PBEsol predicts that rubidium cyanamide (Rb2CN2) in C2/m has a computed smallest direct gap of 3.039 eV.
HLE16 gives Y2VPO8 in I-4m2 a computed smallest direct gap of 2.834 eV.
HISS predicts that Pb2ZnS3 (lead zinc sulfide) in Immm has a computed smallest direct gap of 1.898 eV.
HISS gives SnSb2Te4 in R-3m (+1.2% biaxial strain in the (0001) plane) a computed smallest direct gap of 0.567 eV.
HSE06 gives Sn6SiO8 in F-43m a computed smallest direct gap of 2.575 eV.
HISS predicts that GaAlNP in P3m1 has a computed smallest direct gap of 0.562 eV.
TASK predicts that MgCu2SnTe4 in I-4 has a computed smallest direct gap of 0.510 eV.
PBEsol predicts that ordered BeHg0.5Zn0.5Se2 in Cm (shear strain of +5.4% between the [100] and [010] directions) has a computed smallest direct gap of 1.056 eV.
r2SCANh gives CsRb2Na3As2 in R-3m a computed smallest direct gap of 0.977 eV.
HSE06 predicts that monoclinic hafnium molybdate in C2/c (uniaxial strain ε = +3% along [100]) has a computed smallest direct gap of 4.558 eV, an energy relative to the unstrained cell of 3.418 meV/atom and a uniaxial stress, positive in tension of 2.800 GPa.
mBEEF gives Cu2ZnHfSe4 (copper zinc hafnium selenide) in I-4 a computed smallest direct gap of 1.550 eV.
HSEsol+SOC predicts that tetragonal LiYO2 has a computed smallest direct gap of 5.900 eV and a hole mass (harmonic mean over directions) of 0.885 m_e.
HSE06 gives RbAuSeS2 in C2/c a computed smallest direct gap of 2.693 eV.
HSE06 gives FrGaO2 in I-42d (-3.6% biaxial strain in the (001) plane, other dimensions held) a computed smallest direct gap of 4.996 eV.
GW (G0W0 from HSE06) gives chalcopyrite zinc germanium diarsenide in I-42d ((110) plane strained biaxially by +1.2%) a computed smallest direct gap of 1.190 eV. Measurements on unstrained ZnGeAs2 (chalcopyrite, I-42d) find a band gap of 1.15 eV (300 K).
HSE06 predicts that CaB2Te4 in Cccm has a computed smallest direct gap of 0.784 eV.
HSE12 predicts that cadmium(II) selenide (CdSe) in P42/mnm has a computed smallest direct gap of 1.967 eV. Experiment gives CdSe (hexagonal, P63mc) a band gap of 1.74 eV.
TPSSh gives YLuNb2O8 (yttrium lutetium niobium oxide) in Cm a computed smallest direct gap of 4.923 eV.
HISS predicts that ordered Al0.5In0.5SiS3 in Cm (+2.4% axial strain along [100] at fixed cross-section) has a computed smallest direct gap of 2.888 eV.
HSE06 gives Ge2Y2S5 in P-3m1 (in the Ge2Bi2S5 lattice) a computed smallest direct gap of 1.465 eV.
GW (G0W0 from r2SCAN) predicts that NaLiCdO2 (sodium lithium cadmium oxide) in C2/m ((001) plane strained biaxially by +1.5%) has a computed smallest direct gap of 2.595 eV.
HSE06 predicts that NaInCl4 in I-4 (remark: doubtful: it relaxed to a cell whose proportions differ from the given one's by over 8%) has a computed smallest direct gap of 5.510 eV.
HISS+SOC predicts that ordered Ba0.5Sr0.5Pb2Te3 in C2/m (remark: doubtful: the step to a band edge, which was taken from another method's bands, may not hold here) has a computed smallest direct gap of 1.186 eV.
r2SCAN+rVV10 gives ordered In0.5Al0.5Sb in P3m1 a computed smallest direct gap of 0.889 eV.